ordered Ga₀.₅Al₀.₅As₀.₂₅P₀.₇₅ in Fmm2 / PBE / aggregate shear-wave velocity V_S: 3.658 km/s / Debye temperature Θ_D from the average sound velocity: 434.4 K
ordered Sn₀.₅Si₀.₂₅Ge₀.₂₅O₂ in Imm2 / PBEsol / aggregate shear-wave velocity V_S: 3.958 km/s / Debye temperature Θ_D from the average sound velocity: 602.4 K
CaSn₃Te₄ in Pm3̄m / PET-MAD-S 1.6 (machine-learned potential) / aggregate shear-wave velocity V_S: 1.954 km/s / Debye temperature Θ_D from the average sound velocity: 202.9 K
Cu₃AgO₂ in R3̄m / LDA / aggregate shear-wave velocity V_S: 1.354 km/s / Debye temperature Θ_D from the average sound velocity: 194.6 K
In₂ScN₃ in Cmc2₁ / PBE / aggregate shear-wave velocity V_S: 2.942 km/s / Debye temperature Θ_D from the average sound velocity: 393.7 K
ordered AlAs₀.₅Sb₀.₅ in R3m / PBE / aggregate shear-wave velocity V_S: 2.923 km/s / Debye temperature Θ_D from the average sound velocity: 323.2 K
AgAu in P4/mmm / PBE / aggregate shear-wave velocity V_S: 1.391 km/s / Debye temperature Θ_D from the average sound velocity: 179.3 K / highest Gamma-point phonon wavenumber of the calculated cell: 161.0 cm-1
ordered PbTe₀.₁₂₅S₀.₁₂₅Se₀.₇₅ in P2/m / GFN1-xTB (tight binding) / aggregate shear-wave velocity V_S: 2.288 km/s / Debye temperature Θ_D from the average sound velocity: 256.2 K
ordered LiTa₀.₅Nb₀.₅O₃ in Amm2 / PBEsol / aggregate shear-wave velocity V_S: 1.830 km/s / Debye temperature Θ_D from the average sound velocity: 256.6 K
Ag₄Zn₂Si₂S₅O₃ in P1 / MACE-MPA-0+D3(BJ) (machine-learned potential) / aggregate shear-wave velocity V_S: 1.783 km/s / Debye temperature Θ_D from the average sound velocity: 230.6 K
Be₂Mg₂ZnO₅ in Imm2 / MACE-MPA-0+D3(BJ) (machine-learned potential) / aggregate shear-wave velocity V_S: 4.121 km/s / Debye temperature Θ_D from the average sound velocity: 644.3 K
ordered In₀.₅Ga₀.₂₅Al₀.₂₅As₀.₂₅P₀.₇₅ in Pmm2 / PET-OMat-S (machine-learned potential) / aggregate shear-wave velocity V_S: 2.907 km/s / Debye temperature Θ_D from the average sound velocity: 332.8 K